Computed values

compound; case; theory; remark; isotropic hyperfine constant a(²⁹Si) [MHz]; axial component b of the ²⁹Si hyperfine tensor (A∥ = a + 2b) [MHz]
3C-SiC; Cu replacing Si, 3C polytype, charge +1, spin 1, about C3v symmetry, nucleus: Si with 4 C at 1.87 to 1.90 Å, 3.13 Å from the atom with the most spin, mean of 3 alike; r2SCAN on HSE06 geometries; the isotropic part lacks core polarization; -2.03; -0.53